Calculated properties

aqueous-phase oxidation of GeH(OH)2-SiH3 (a model cluster for SiGe) with H2O2 at the Ge-Si bond, 3 further explicit waters, etchant at 1 mol/L, multistep oxidation by LC-ωPBE-D3(BJ)/SMD//B3LYP-D4 (remark: this method missed its lab check; no saddle was found, so a constrained structure stands in for it) -> Gibbs energy of the third transition state relative to the separated reactants (Si-O forms, 25 °C) 71.1 kJ/mol
reaction Ti(HI)N* → TiN* + HI* on N/Ti-terminated TiN(100) by harmonic transition-state theory on r2SCAN+rVV10//rev-vdW-DF2 (remark: the same calculation in rev-vdW-DF2 missed its lab check on barriers) -> log10 of the forward rate constant in s⁻¹ (200 °C) 8.4, log10 of the forward rate constant in s⁻¹ (300 °C) 9.2, log10 of the forward rate constant in s⁻¹ (400 °C) 9.7, log10 of the backward rate constant in s⁻¹ (300 °C, per site at unit coverages) 12.9
diamond cubic Si (Fd-3m), Ge on Si's site next to interstitial C, charge -1, spin 1/2, about Cs symmetry, nucleus: Si with 4 Si at 2.32 to 2.36 Å, 3.69 Å from the atom with the most spin, mean of 2 alike by PBEsol on HSE06 geometries -> net spin on the atom (in its Voronoi cell) 0.025 electrons
an isolated pair of neutral Cr and Hg atoms, lowest electronic state found, head-on collision, by centre-of-mass energy by scalar-relativistic PBE0 (remark: not checked against measurements) -> distance of closest approach (at 1000 eV) 0.651 Å, distance of closest approach (at 3000 eV) 0.4681 Å
bare MgO(100), etch step CH3F(g) → CH3 (on 1 O) + F (on 1 Mg) (CH3F breaking its C-F bond), 1.41 nm² cell by RPBE//r2SCAN+rVV10 (remark: not checked against measurements) -> adsorption energy before reaction (negative if bound) 0.06 eV, reaction energy (from the separated reactants to the product) 0.22 eV
amorphous HfO2 with 6.7 OH per nm², reaction [C4H10N]* + HfCl4 → Cl* + [C4H10N]HfCl3 at a full inhibitor layer of butylamine (bound by BuNH2 + OH* → C4H10N* + H2O; 4.2 per nm²), 1.19 nm² cell, gas at 10 Pa by transition-state theory on rev-vdW-DF2//r2SCAN+rVV10 (remark: not checked against measurements; one patch of a glass that a learned potential made; with estimated vibrations) -> log10 of the net rate per site in s⁻¹, ignoring competing reactions (150 °C) -5.6, log10 of the net rate per site in s⁻¹, ignoring competing reactions (250 °C) -4.9, log10 of the net rate per site in s⁻¹, ignoring competing reactions (350 °C) -4.3
Cu interstitial in a-Y2Si2O7, charge +1, mean over cells' lowest sites by r²SCAN (remark: this method missed its lab check; a learned potential made the glass) -> distance from Cu to its nearest atom 1.88 Å
hcp Ru(10-10) roughened by a two-layer-high mound of about one monolayer of its own atoms, cut with its top layer 0.78 Å above the next, 92 Å² surface cell by r²SCAN (remark: not checked against measurements) -> fraction of reflected electrons that keep their in-plane wavevector 0.24, fraction of electrons reflected into another band 0.59
a-InGaZnO4 at a low density of 4.75 g/cm³, O atom (bonded to 1 In and 3 Zn at 1.90 to 2.13 Å), defect-free, quenched sample 2 by r2SCAN with semicore states (remark: such values missed their lab check; a learned potential made the glass) -> quadrupole coupling C_Q of ¹⁷O 2.93 MHz
amorphous In-Zn oxide (In:Zn = 1:2), In atom (bonded to 5 O; 3.11 Å from the defect) at an O vacancy (charge 0; the missing O was bonded to 3 In and 1 Zn; nearest metals In at 1.2 Å, Zn at 2.1 Å, In at 2.3 Å, In at 3.1 Å and In at 3.2 Å) by LAK on r2SCAN geometries (remark: such values missed their lab check, which had only other elements; a learned potential made the glass; the structure isn't a minimum in HSE06) -> quadrupole coupling C_Q of ¹¹⁵In 185 MHz
hydrogen interstitial (H_i) in a-In-Ga-Zn-O with In:Ga:Zn = 4:1:1, 174-atom sample no. 6 by r2SCAN + transition-state theory (remark: a learned potential made the glass; the activation energy is too high, to judge by measurements) -> activation energy of the defect's diffusivity (charge +1, 100 to 400 °C) 1.37 eV, log10 of the diffusivity's Arrhenius prefactor in cm²/s (charge +1, 100 to 400 °C) -0.6
the gas-phase dissociative electron attachment e⁻ + Mo(allyl)(CO)2 → Mo(allyl)(CO)⁻ + CO by B2GP-PLYP-D3(BJ)//ωB97X-D3(BJ) (remark: not checked against measurements; a ground state's spin is unsure; spin-contaminated) -> thermochemical threshold energy at 0 K 1.02 eV
Lu adatom on Al-terminated L12 Al3Lu(110), ideal cut, lowest-energy termination by PBEsol (remark: the same calculation in r2SCAN missed its lab check on pure metals' adatoms; its lowest form is Lu on Al's site plus Al adatom; this ideal face wouldn't be stable in equilibrium) -> migration barrier (across [001]) 0.98 eV, activation energy of diffusion, formation plus migration (across [001], stoichiometric crystal at 300 °C) 1.83 eV, migration barrier counted from the lowest metastable state on its path (across [001]) 0.94 eV
second intermediate in the aqueous cleavage of the Si-Si bond of SiH-Si under the dimer of a nine-atom cage cut from Si(100) and capped with H (a cluster model of silicon) by OH⁻, 3 further explicit waters, etchant at 1 mol/L, associative path; at this point: with the bond broken and a new group on the center by ωB97M-V/SMD//B3LYP-D4 -> intrinsic atomic orbital charge on the central Si 0.68 e, intrinsic atomic orbital charge on the leaving Si -0.30 e, Si-O Wiberg bond order (new bond) 0.73
vacuum-separated Hf0.5Zr0.5O2 (101) slab containing 8 cation planes and constructed from the non-centrosymmetric orthorhombic structure (space group Pca2_1), polar axis c, Hf and Zr in alternate planes, at -1.5% biaxial strain, with 1 × (OH⁻ added on the positive face and H⁺ added on the negative face) per 36 Å² cell by one-shot HSE06 on r2SCAN+rVV10 orbitals and geometries (remark: not checked against measurements) -> surface energy (mean of both faces, relative to the equally strained crystal and free H2O at 0 K) 1.14 J/m2, energy relative to the bulk monoclinic (P21/c) phase without strain and free H2O at 0 K 403.6 meV per cation, energy of the equally strained crystal that it was cut from relative to the bulk monoclinic (P21/c) phase without strain 84.8 meV per cation
epitaxial Fe strained to the in-plane lattice of Cu(100) by r2SCAN+rVV10 -> biaxial misfit strain (positive if stretched) (against its own bcc (100)) -11.8 %, biaxial misfit strain (positive if stretched) (against fcc (100) at the same volume per atom) -1.0 %